Computed values

Crystal, Symmetry, Case, Method, Result
Li4GaAl3O8, "R-3m, No. 166", -, r²SCAN, shear elastic modulus 121 GPa; E 291 GPa
pyrochlore gadolinium hafnate, -, face: (1 0 0), "a learned potential, on slabs that it relaxed and DFT didn't", "mean surface energy γ of the equilibrium morphology (slabs relaxed by ML force field, not by DFT) 1.50 J m-2; Wulff area fraction of the main facet family from slabs relaxed with a machine-learning potential but not with DFT 99 %; equilibrium crystal shape (ECS) flatness (slabs relaxed by ML potential, not DFT) 1; equilibrium morphology elongation (slabs optimised with an ML potential, not with DFT) 1; sphericity of the equilibrium crystal shape from slabs relaxed with a machine-learning potential rather than DFT 0.93; area fraction of {100} facets in the Wulff shape (MLIP-relaxed slabs, no DFT relaxation) 0.00 %"